DFT results

| Formula | Space group | System | Functional | Remark | Result |
|---|---|---|---|---|---|
| SrCaFe4As4 (strontium calcium iron arsenide) | No. 65 | - | DFT (LDA) | - | B0 96 GPa |
| tetragonal PtS | - | -1.5% uniaxial strain along [001] | PET-OMAD-S (machine-learned potential) | - | ΔE vs. the undeformed cell 1.932 meV per atom; applied uniaxial stress (σ > 0 for tension) -2.341 GPa |
| intermetallic AgAl | No. 156 | - | DFT-PBEsol | doubtful | near-Fermi-level density of states (DOS, window half-width ≈ 0.2 eV) 0.306 states/eV per atom; mean Fermi speed 7.234 10⁵ m/s |
| Ti2CN | No. 187 | - | optB88-vdW | - | near-Fermi-level density of states (DOS, window half-width ≈ 0.2 eV) 0.378 states/eV per atom; mean Fermi speed 4.275 10⁵ m/s |
| PdAuGaSb (palladium gold gallium antimonide) | No. 156 | - | DFT-PBEsol | - | near-Fermi-level density of states (DOS, window half-width ≈ 0.2 eV) 0.341 states/eV per atom; mean Fermi speed 8.461 10⁵ m/s; isotropically averaged Drude plasma energy 6.186 eV; ħω_p,ab 6.487 eV; Drude plasma frequency for light polarized along c 5.537 eV; orientationally averaged ρλ figure of merit 12.41 10⁻¹⁶ Ω m² |
| AlBNP | No. 156 | -0.5% uniaxial strain along [1-100] | PET-MAD-S 1.6+D3(BJ) (machine-learned potential) | - | frequency of the lowest Γ-point optical mode (negative values denote imaginary frequencies) 196.7 cm-1 |
| antifluorite Na2Se | Fm-3m | +1% biaxial strain in the (111) plane | DFT-PBEsol | - | frequency of the lowest Γ-point optical mode (negative values denote imaginary frequencies) 152.1 cm-1; Tr(κL)/3 at 300 K 3.801 W m-1 K-1; phonon thermal conductivity perpendicular to the c-axis at 300 K 3.724 W m-1 K-1; phonon thermal conductivity along the c-axis at 300 K 3.955 W m-1 K-1; directionally averaged lattice thermal conductivity at 300 K without isotope scattering 3.839 W m-1 K-1 |
| intermetallic AlCu3 | No. 47 | - | DFT (r2SCAN) | - | average volume per atom 12.1 Å^3/atom |